First-principles data

Formula, Symmetry, Case, Method, Remark, Result
As₂Ga₃InSb₂, Pmm2, -, SevenNet-0 (machine-learned potential), -, volume 28.3 Å³ per atom
I₃K₂Rb, P3̄m1, -, evGW@r²SCAN, -, calculated smallest direct gap 7.040 eV
TaNb2Se6H3, Cm, -, SevenNet-0+D3(BJ) (machine-learned potential), -, formation energy -0.71 eV per atom
Hf₂NSc, P6₃/mmc, -2.4% uniaxial strain along [11-20], TASK, -, density of states within about 0.2 eV of the Fermi level 0.649 states/eV per atom
Ca₃S₄Sb₂Te₂, R3̄m, -0.75% biaxial strain in the (0001) plane, rVV10, -, volume 26.7 Å³ per atom
AsGa₅PSb₃, R3m, +0.8% biaxial strain in the (10-10) plane, r²SCAN0+SOC, -, volume 25.7 Å³ per atom
MoS₄V, Amm2, on the lattice of WMoS4, DFT (LDA), -, calculated band gap 0.00 eV
MgCdHgZnS4, Pm, -, DFT (PBEsol), -, lattice constant a 5.667 Å; lattice constant b 4.007 Å; lattice constant c 8.038 Å; density 4.830 g/cm³; mean distance to the nearest neighbour 2.405 Å; β of the conventional cell 90.00 °
Au₂B₂SSeTe₂, C2, -, DFT (r2SCAN), -, lowest optical phonon at the zone centre (negative if imaginary) -28.22 cm⁻¹
NbO₁₀P₂Ta, Amm2, -, DFT (r2SCAN), -, electron effective mass 2.18 electron masses
GaO₄Ta, Cmmm, -, hybrid DFT (HSE06), without LO-TO splitting, highest zone-center phonon 847 cm⁻¹
ScInSe2, P63/mmc, +2% biaxial strain in the (0001) plane, evGW@r²SCAN, -, calculated band gap 0.72 eV